DFT results

- amorphous In2O3 (a-In2O3), O atom (bonded to 4 In; 3.68 Å from the defect) at interstitial H (charge -1; as a hydroxyl; nearest metals In at 2.5 Å, In at 2.6 Å, In at 2.8 Å, In at 2.9 Å and In at 3.3 Å): r2SCAN (remark: such values missed their lab check; a learned potential made the glass; it may ionize in a larger cell; metals trap two of the electrons, and in HSE06 such forms are almost never as stable as charge +1; the sign means little, as η is near 1) C_Q(¹⁷O) -0.99 MHz, quadrupole asymmetry parameter η 0.92
- (2×2)-O/Ru(0001) (0.25 ML, hcp hollow), N atom (in C8H20N2Si; bonded to H, C and Si) of reacted SiH2(NHtBu)2 (split into C8H20N2Si (on O and Ru) and 2 × H (on Ru)), surface concentration Γ = 0.57 nm⁻²: RPBE ΔSCF on r2SCAN+rVV10 geometries (remark: its lab check passed, but had no case like this; other products may be lower) N 1s core-level binding energy relative to EF (calibrated against one experimental peak) 397.68 eV